Calculated properties

orthorhombic SrPdTl2 intermetallic (space group Cmcm, #63) / r2SCAN / interband ε2 (0.5 eV): 56 / interband ε2 (0.75 eV): 47 / interband ε2 (1 eV): 38 / interband ε2 (1.25 eV): 27 / interband ε2 (1.5 eV): 16 / interband ε2 (2 eV): 17
NaAgFeCl5 (space group C2/c) / r2SCAN+U+rVV10 / mean Bader charge (Na): 0.88 e / mean Bader charge (Ag): 0.62 e / mean Bader charge (Fe): 1.60 e / mean Bader charge (Cl): -0.62 e
B2 ZrPt / r2SCAN / bulk modulus: 178 GPa
monoclinic barium calcium gallium arsenide Ba2CaGa2As4 (space group C2/m, #12) / r2SCAN+rVV10 / elastic constant (C11): 76.6 GPa / elastic constant (C12): 23.7 GPa / elastic constant (C13): 24.5 GPa / elastic constant (C22): 96.6 GPa / elastic constant (C23): 30.7 GPa / elastic constant (C33): 90.2 GPa